At the r²SCAN+rVV10 level, ZrOSe (P4/nmm) shows a formation energy of -2.67 eV per atom. At the r²SCAN+U+rVV10 level, BiCuNi2O6 (R3) shows a formation energy of -1.01 eV per atom. At the r2SCAN level, RbLi(NO3)2 (#4) shows a formation energy of -1.02 eV per atom. At the r2SCAN level, trigonal LiCa$_{4}$La$_{6}$V$_{6}$O$_{26}$ (P-3) shows a formation energy of -3.17 eV per atom. According to r2SCAN, ScNb2N3 (P-1) (no spin) has a formation energy of -1.49 eV per atom. According to r2SCAN, orthorhombic Hf-Ru-Cu compound HfRu$_{5}$Cu$_{2}$ (Pma2) has a formation energy of -0.15 eV per atom. According to r²SCAN+U, Cu3WO6 (Pa-3) has a formation energy of -1.35 eV per atom. At the r2SCAN level, rhombohedral nickel copper carbide (Ni$_{2}$CuC$_{2}$) (R-3m) shows a formation energy of 0.29 eV per atom. At the r2SCAN level, orthorhombic Ag$_{2}$HfGeO$_{5}$ (Pnma) shows a formation energy of -1.83 eV per atom. At the HSE06 level, monoclinic indium aluminum arsenide (In$_{3}$Al$_{5}$As$_{8}$) (C2) shows a formation energy of -0.51 eV per atom. At the r²SCAN+U level, orthorhombic magnesium cobalt oxide (MgCo$_{2}$O$_{3}$) (Immm) shows a formation energy of -1.84 eV per atom. At the r2SCAN level, CoRu3 (P63/mmc) shows a formation energy of 0.13 eV per atom.